Calculated properties

RPBE-D3(0) on r²SCAN+rVV10 geometries predicts that one Ne atom on substrate-free graphene with a hexagonal six-vacancy cluster and N_C substitutions at its 6 rim sites (remark: r2SCAN+rVV10 missed its lab check on the few such cases measured; partly strain, at r2SCAN+rVV10's lattice constant) has an energy relative to the free gas (at the transition state for passing through) of 0.182 eV and a barrier to pass through the sheet from its physisorption well of 0.226 eV.

RPBE-D3(0) on r²SCAN+rVV10 geometries predicts that one HF molecule on free-standing monolayer h-BN with a ten-atom hole (two fused rings) whose 8 rim atoms each carry one H (the relaxed defect's two sides differ, and one is called the upper) (remark: r2SCAN+rVV10 missed its lab check on the few such cases measured; partly strain, at r2SCAN+rVV10's lattice constant; only a gas that has settled in a well meets a barrier) has an energy relative to the free gas (at the transition state for passing through) of -0.243 eV.

rev-vdW-DF2 on r²SCAN+rVV10 geometries gives a single CH<sub>4</sub> molecule on freestanding graphene with a pore formed by removing one six-carbon ring and substituting N for the 6 edge atoms (remark: r2SCAN+rVV10 missed its lab check on the few such cases measured; one such state, which may not be the lowest) an energy relative to the free gas (dissociated and chemisorbed) of -0.74 eV.

rev-vdW-DF2 on r²SCAN+rVV10 geometries predicts that one He atom on substrate-free graphene with a hexagonal six-vacancy cluster and O_C substitutions at its 6 rim sites (remark: r2SCAN+rVV10 missed its lab check on the few such cases measured; partly strain, at r2SCAN+rVV10's lattice constant) has an energy relative to the free gas (at the transition state for passing through) of 0.008 eV and a barrier to pass through the sheet from its physisorption well of 0.034 eV.

r²SCAN+rVV10 gives one He atom on free-standing pristine monolayer h-BN (remark: r2SCAN+rVV10 missed its lab check on the few such cases measured) an energy relative to the free gas (at the transition state for passing through) of 9.18 eV, an adsorption energy (in its physisorption well, negative if bound) of -0.015 eV and a barrier to pass through the sheet from its physisorption well of 9.20 eV.

r²SCAN+rVV10 gives one O2 molecule on free-standing monolayer 1H-WSe2 with two Se vacancies, one in each face and as close as they can be (remark: r2SCAN+rVV10 missed its lab check on the few such cases measured; one such state, which may not be the lowest) an energy relative to the free gas (dissociated and chemisorbed) of -8.90 eV.

RPBE-D3(0) on r²SCAN+rVV10 geometries gives an individual Ar atom on a suspended, defect-free hexagonal bilayer SiO<sub>2</sub> membrane (remark: r2SCAN+rVV10 missed its lab check on the few such cases measured; partly strain, at r2SCAN+rVV10's lattice constant) an energy relative to the free gas (at the transition state for passing through) of 1.44 eV, a barrier to pass through the sheet from its physisorption well of 1.54 eV and a barrier from its well within the opening to the highest point of its way through of 1.21 eV.